Relaxed structures from a DFT study of the reaction SiH3Cl(g) → SiH2Cl* + H* (dissociative adsorption) at neighbouring atoms of two dimers in one row (bare Ge and bare Ge) on clean Si(001)-2×1

They can include metastable forms and reference structures, such as a clean host or a free molecule. Learned potentials proposed many of the starting structures, and made any amorphous part.

A slab (ClGe2H35Si111), relaxed in r2SCAN+rVV10 with the first 64 atoms held:
149
Lattice="15.3748 0 0 0 15.3748 0 0 0 25" pbc="T T F"
H 1.922 0.789 6
H 5.766 0.789 6
H 9.609 0.789 6
H 13.453 0.789 6
H 1.922 3.055 6
H 5.766 3.055 6
H 9.609 3.055 6
H 13.453 3.055 6
H 1.922 4.633 6
H 5.766 4.633 6
H 9.609 4.633 6
H 13.453 4.633 6
H 1.922 6.899 6
H 5.766 6.899 6
H 9.609 6.899 6
H 13.453 6.899 6
H 1.922 8.476 6
H 5.766 8.476 6
H 9.609 8.476 6
H 13.453 8.476 6
H 1.922 10.742 6
H 5.766 10.742 6
H 9.609 10.742 6
H 13.453 10.742 6
H 1.922 12.32 6
H 5.766 12.32 6
H 9.609 12.32 6
H 13.453 12.32 6
H 1.922 14.586 6
H 5.766 14.586 6
H 9.609 14.586 6
H 13.453 14.586 6
Si 1.922 1.922 6.968
Si 5.766 1.922 6.968
Si 9.609 1.922 6.968
Si 13.453 1.922 6.968
Si 1.922 5.766 6.968
Si 5.766 5.766 6.968
Si 9.609 5.766 6.968
Si 13.453 5.766 6.968
Si 1.922 9.609 6.968
Si 5.766 9.609 6.968
Si 9.609 9.609 6.968
Si 13.453 9.609 6.968
Si 1.922 13.453 6.968
Si 5.766 13.453 6.968
Si 9.609 13.453 6.968
Si 13.453 13.453 6.968
Si 0 1.922 8.327
Si 3.844 1.922 8.327
Si 7.687 1.922 8.327
Si 11.531 1.922 8.327
Si 0 5.766 8.327
Si 3.844 5.766 8.327
Si 7.687 5.766 8.327
Si 11.531 5.766 8.327
Si 0 9.609 8.327
Si 3.844 9.609 8.327
Si 7.687 9.609 8.327
Si 11.531 9.609 8.327
Si 0 13.453 8.327
Si 3.844 13.453 8.327
Si 7.687 13.453 8.327
Si 11.531 13.453 8.327
Si 3.885 0.001 9.673
Si 7.644 -0.001 9.676
Si 15.334 0.001 9.691
Si 3.879 3.843 9.692
Si 7.653 3.846 9.697
Si 11.571 3.845 9.678
Si 15.331 3.843 9.673
Si 3.888 7.687 9.672
Si 7.647 7.688 9.675
Si 11.576 7.685 9.689
Si 15.344 7.688 9.692
Si 3.878 11.532 9.692
Si 7.654 11.53 9.696
Si 11.573 11.531 9.677
Si 15.33 11.531 9.672
Si 11.564 15.373 9.697
Si 1.933 0.006 10.935
Si 1.904 3.846 10.94
Si 1.943 7.693 10.942
Si 9.604 7.68 10.933
Si 1.903 11.534 10.938
Si 9.625 3.851 10.955
Si 9.627 11.527 10.952
Si 9.59 15.367 10.951
Si 5.762 0.002 11.123
Si 13.453 3.841 11.124
Si 5.765 7.684 11.121
Si 13.454 11.533 11.123
Si 5.763 3.843 11.155
Si 13.461 7.687 11.154
Si 5.764 11.534 11.153
Si 13.451 15.372 11.159
Si 1.919 1.925 12.268
Si 9.605 1.921 12.272
Si 1.924 5.769 12.266
Si 9.604 5.778 12.286
Si 1.925 9.615 12.271
Si 9.622 9.591 12.262
Si 9.602 13.446 12.289
Si 1.913 13.461 12.257
Si 5.761 1.908 12.549
Si 13.451 1.934 12.55
Si 5.764 5.776 12.547
Si 13.461 5.751 12.543
Si 5.763 9.596 12.536
Si 13.462 9.623 12.542
Si 5.757 13.47 12.547
Si 13.448 13.437 12.553
Si 7.8 9.467 13.749
Si 3.735 1.806 13.803
Si 7.787 1.812 13.805
Si 0.104 2.035 13.802
Si 11.422 2.026 13.801
Si 0.11 5.654 13.801
Si 11.44 5.661 13.804
Si 3.738 5.878 13.801
Si 7.78 5.875 13.813
Si 3.743 9.501 13.801
Si 0.11 9.73 13.806
Si 11.443 9.723 13.8
Si 0.106 13.336 13.802
Si 11.427 13.319 13.821
Si 3.723 13.568 13.781
Si 7.777 13.595 13.803
Si 2.863 3.842 14.533
Si 8.661 3.846 14.521
Si 0.981 7.692 14.532
Si 10.586 7.693 14.545
Si 2.874 11.536 14.547
Si 0.977 15.372 14.53
Si 10.551 15.36 14.531
Ge 8.619 11.522 14.639
Si 8.328 0.01 15.26
Si 0.641 3.844 15.263
Si 10.882 3.844 15.25
Si 3.206 7.69 15.259
Si 0.642 11.535 15.278
Si 10.962 11.513 15.323
Si 3.201 15.366 15.257
Ge 8.291 7.7 15.382
H 5.802 9.703 16.164
H 7.654 11.222 16.635
Si 6.319 10.71 17.111
Cl 5.04 12.318 17.107
H 6.458 10.195 18.487
